First-principles data

When Mo2SSe3 (P21/m) is calculated with PET-OMAD-S+D3(BJ) (machine-learned potential), the volume is 18 Å³ per atom.

When Ag2Cu2Al (Imm2) (-3% uniaxial strain along [100], other dimensions held) is calculated with DFT-r2SCAN, the theoretical band gap is 0.0 eV.